First-principles data

* AgGeSiP3 (Cm, no. 8): r2SCAN+rVV10 volume 19.9 Å³ per atom
* Al2Ca3GeAs (Imm2, no. 44): PBEsol logarithmic mean energy of the phonons that couple 12.3 meV, London penetration depth without defects 90 nm, coherence length without defects 67 nm, spread of the superconducting gap over the Fermi surface 93 %, product of λ and the phonons' mean square energy 191 meV²
* Co4Ni3 (P63/m), (10-10) surface: r2SCAN+rVV10 surface energy 2.89 J/m²
* Y3BCl3 (I4_132, no. 214): r2SCAN+rVV10 volume 22.6 Å³ per atom
* CdPd2Ca2 (C2/c, no. 15): phonons alone in r2SCAN, at 300 K mean free path of electrons at 300 K 11.7 nm, phonon-limited resistivity at 300 K in r2SCAN, with any correction for spin-orbit coupling 16.06 μΩ cm
* chalcopyrite CuGaSe2 (I-42d): Boltzmann equation in r2SCAN share of the lattice thermal conductivity that is tunnelling between modes at 300 K by the Boltzmann equation in r2SCAN 1.62 %, ratio of the best direction's lattice thermal conductivity to the worst's at 300 K by the Boltzmann equation in r2SCAN 1.08, lattice thermal conductivity in its worst direction at 300 K by the Boltzmann equation in r2SCAN 8.09 W/(m K), mean width of the phonons, as a share of their frequency, in r2SCAN at 300 K 1.7 %, mean lattice thermal conductivity at 300 K by the Boltzmann equation in r2SCAN 8.30 W/(m K)
* Sc6O (P-31m, no. 162): r2SCAN+rVV10 ratio of the second-greatest to the greatest of the three principal plasma energies 0.83, share of sunlight that a flat surface absorbs 48 %, transmittance of daylight through a film 10 nm thick 27 %, plasmonic quality −ε1/ε2 at 633 nm 0.00, reflectance at 633 nm 50 %, contrast of the reflectance between polarisations at 633 nm 3 points
* L10 iron palladium (P4/mmm, no. 123), (201) surface plane: r2SCAN work function 4.33 eV
* Y4As3S (I4/mmm, no. 139): r2SCAN+rVV10, from the Fermi surface mean plasma frequency 3.86 eV
* Sc4BiTe3 (P-6m2, no. 187): r2SCAN+rVV10 bulk modulus 68 GPa
* MoTa2Ti (F-43m, no. 216): r2SCAN calculated band gap 0.00 eV
* Al4Se3S2 (C2/m): anisotropic Eliashberg theory in r2SCAN superconducting temperature by anisotropic Eliashberg theory in r2SCAN, with any correction for spin-orbit coupling 0.3 K
* InZnON (Pca2_1, no. 29): TASK calculated excess of the least direct gap over the band gap in TASK 0.00 eV
* Ta2Ba4O9 (P-62m, no. 189): r2SCANh electronic permittivity 3.57, lowest optical vibration at Γ -96 cm⁻¹, highest vibration at Γ, with the longitudinal shift 848 cm⁻¹
* GaSiO3 (P-31m, no. 162): r2SCAN with the gap of HSE06, with independent particles highest principal refractive index at 532 nm 1.85
* Sc5SbTe4 (R-3m, no. 166): r2SCAN resistivity at 300 K of a square wire 8 nm wide in r2SCAN 65.7 μΩ cm
* Cu3Ni2Ca (Cmmm, no. 65): r2SCAN ratio of the second-greatest to the greatest of the three principal plasma energies 0.81, share of sunlight that a flat surface absorbs 38 %, transmittance of daylight through a film 10 nm thick 22 %, plasmonic quality −ε1/ε2 at 633 nm 0.30, reflectance at 633 nm 61 %, contrast of the reflectance between polarisations at 633 nm 10 points
* MnAu (P4/mmm), double counting: fixed, kelvin: 600, wavelength: 633: r2SCAN+DMFT at 600 K with a fixed double counting paramagnet's gap in DMFT's optics 0.0 eV, reflectance at 633 nm by DMFT 66 %, absorption coefficient at 633 nm by DMFT 84.2 per μm, weight of the conductivity under 0.5 eV by DMFT, as a share of the bands' 67 %, solar absorptance of a metal's flat surface by DMFT 35 %, daylight transmittance of a metal's 10 nm film by DMFT 23 % [expt.: MnAu (phase not stated): band gap 0 eV (metallic, no gap)]
* zircon-type neodymium vanadate: r2SCAN shear modulus 43 GPa, Young's modulus 115 GPa
* Ga2Au3Cs (Pnma, no. 62): r2SCAN, from the optical spectrum plasma energy of the free electrons 3.05 eV
* SrMg(CO3)2 (R-3): r2SCAN lattice thermal conductivity in its best direction at 300 K by the Boltzmann equation in r2SCAN 2.58 W/(m K)
* Th4SiAs3 (P2/c, no. 13): r2SCAN+rVV10 volume 27.1 Å³ per atom
* OsWB2 (Amm2, no. 38): r2SCAN spin polarisation of the current, negative for the minority spin 0.00 %, lowest plasma frequency of any direction 4.69 eV, highest plasma frequency of any direction 7.62 eV, resistivity times mean free path 7.3 10⁻¹⁶ Ω m², resistivity times mean free path, along the best axis 4.7 10⁻¹⁶ Ω m², resistivity times mean free path, along the worst axis 12.4 10⁻¹⁶ Ω m²
* Mn2In2O7 (Fd-3m), gap: G0W0, wavelength: 589, thickness: 30: G0W0@r2SCAN (remark: by VASP) calculated band gap by G0W0 to which the spectrum is moved 2.17 eV